r2SCAN+rVV10 predicts that BaPd2Zn2 (Fddd, #70) has a formation energy of -0.5 eV/atom. r2SCAN gives ZrMn4Ni15 (P4/mmm, #123) an elongation of the equilibrium shape of 1, a flatness of the equilibrium shape of 1.06, a mean surface energy of the equilibrium shape of 2.246 J/m², a formation energy of a 5 nm particle of -0.023 eV per atom and a sphericity of the equilibrium shape of 0.95.